First-principles data

Task: estimate the LAK on r2SCAN geometries result for an O atom (bonded to 1 In and 2 Ga; 3.36 Å from the defect) at an O vacancy (charge +2; the missing O was bonded to 2 In and 1 Ga; nearest metals Ga at 1.7 Å, In at 2.5 Å, In at 2.7 Å, Zn at 3.1 Å and In at 3.4 Å) in amorphous InGaZnO4 with a low mass density of 4.75 g cm⁻³ (remark: such values missed their lab check; a learned potential made the glass).
Answer: quadrupole coupling C_Q of ¹⁷O 4.70 MHz

Task: estimate the LAK on r2SCAN geometries result for an O atom (bonded to 2 In and 2 Zn; to 2 In and 1 Zn without the defect; 3.90 Å from the defect) at interstitial H (charge -1; as a hydroxyl; nearest metals Ga at 2.4 Å, Zn at 2.5 Å, In at 2.6 Å, Zn at 2.7 Å and Ga at 3.1 Å) in amorphous indium gallium zinc oxide with an atomic ratio of In:Ga:Zn = 2:1:1 (remark: such values missed their lab check; a learned potential made the glass; metals trap two of the electrons, and in HSE06 such forms are almost never as stable as charge +1; includes a lasting rearrangement of the glass).
Answer: quadrupole coupling C_Q of ¹⁷O 3.63 MHz